Computed values

With r²SCAN+rVV10, we obtain for C16H8N4 (space group No. 14) a formation energy per atom of 0.16 eV/atom.

With r²SCAN+rVV10, we obtain for Co2NbTe3 (space group P21/m) a Fermi-level density of states of 0.27 per eV per atom.

Calculations on MgTiCoPt (space group No. 216) with r²SCAN yield a ħω_p of 3.48 eV, a root mean square (RMS) electron velocity on the Fermi surface of 4.54 ×10⁵ m/s and a ρ·λ of 18.9 ×10⁻¹⁶ Ω m².

Calculations on BaEr4Si5O17 (space group No. 11) with HSE (remark: 4f levels left out) yield a computed band gap E_g of 6.65 eV.

Calculations on Li2FeSi4O10 (space group No. 2) with r²SCAN+U yield a mean atomic spin moment of iron including its induced spin density of 4 μ_B.

Calculations on Hf2Co2Ag (space group P4/mbm) with r²SCAN yield an average atomic basin volume of hafnium from Bader analysis of 14.0 Å³, an average atomic basin volume of cobalt from Bader analysis of 16.3 Å³ and an average atomic basin volume of silver from Bader analysis of 20.5 Å³.

With r²SCAN+rVV10, we obtain for In2Sn2Bi3 (space group No. 65) an electric field gradient V_zz at In of 2.44 ×10²¹ V/m², an In quadrupolar asymmetry parameter η_Q of 0.31, an abs(C_Q) for In of 45.5 MHz, a highest NQR transition frequency for In of 7.52 MHz, an electric field gradient V_zz at Sn of -3.45 ×10²¹ V/m² and a Sn quadrupolar asymmetry parameter η_Q of 0.29.

Calculations on Ca6Au5Sn (space group No. 71) with r²SCAN yield a σ_abs/V for a small spherical nanoparticle in water at λ = 400–700 nm of 38 μm²/μm³ and a σ_abs/V for a small spherical nanoparticle in water at λ = 700–1350 nm of 4.0 μm²/μm³.

Calculations on YMnAl3 (space group No. 62) with r²SCAN yield a formation energy per atom of -0.36 eV/atom.

With r²SCAN, we obtain for Zr2Ru3Si4 (space group C2/c) a ħω_p of 1.22 eV, a root mean square (RMS) electron velocity on the Fermi surface of 1.68 ×10⁵ m/s, a ρ·λ of 58.2 ×10⁻¹⁶ Ω m², an ω_p,min of 1.02 eV, a largest principal plasma frequency of 1.53 eV and a ρ_0λ along the best axis of 39.9 ×10⁻¹⁶ Ω m².

Calculations on ordered Cd0.5Zn0.5O (space group No. 8) with r²SCAN yield a modulus of rigidity (G) of 34.7 GPa, a modulus of elasticity in tension of 95.8 GPa, a Poisson's ratio σ of 0.38, a calculated density of 6.70 g/cm^3, a bulk modulus −V(∂P/∂V) of 131 GPa and a universal anisotropy factor A_U of 0.87.

Calculations on LiBa4Mo2N7 (space group No. 13) with r²SCAN yield an electron DOS effective mass of 1.8 mₑ, an effective density of states at the conduction band edge at 300 K of 6e+19 cm⁻³, a spacing of the two lowest CBs of 0.07 eV, a m_h of 8.7 mₑ, a m_h* (DOS) of 6.6 mₑ and a 300 K effective density of valence-band states N_V of 4.3e+20 cm⁻³.